Calculated properties

At the r2SCAN meta-GGA level, a Ga atom (bonded to 4 O; 2.59 Å from the defect) at interstitial H (charge +1; as a hydroxyl; nearest metals Ga at 2.3 Å, In at 2.6 Å, Ga at 2.6 Å, Zn at 2.7 Å and Ga at 2.9 Å) in amorphous InGaZnO4 (remark: not checked against measurements; a learned potential made the glass; without the cell's charged background, about 0.2 eV higher per unit of positive charge; with the core hole its sign may differ) shows an initial-state Ga 1s core-level binding energy shift relative to the Ga average in the defect-free film of 0.30 eV and a Ga 1s binding energy shift without final-state effects, relative to the same atom in the absence of the defect of 0.21 eV.